Simulation summary

We ran r²SCAN with a full core hole on an O atom (neighbours Zn at 1.94 Å (which has 4 O), Zn at 2.04 Å (4 O), In at 2.16 Å (5 O), In at 2.17 Å (6 O); 3.98 Å from the defect) at an O vacancy (charge 0; the missing O was bonded to 1 In, 1 Ga and 1 Zn; nearest metals Zn at 1.6 Å, Ga at 1.9 Å, In at 1.9 Å, Ga at 2.6 Å and Ga at 3.0 Å) in non-crystalline InGaZnO4 (spectral broadening 1 eV, measured ZnO peak used as the energy calibration standard) (remark: such values missed their lab check; a learned potential made the glass) and found that its onset of the O K-edge absorption (where the cross-section reaches 0.25 Mb) is 531.69 eV, its centroid of the O K-edge absorption (over 528 to 548 eV) is 538.75 eV, its peak energy of the O K-edge absorption (1st of 3 peaks) is 533.8 eV, its peak energy of the O K-edge absorption (2nd of 3 peaks) is 537.6 eV and its peak energy of the O K-edge absorption (3rd of 3 peaks) is 542.2 eV.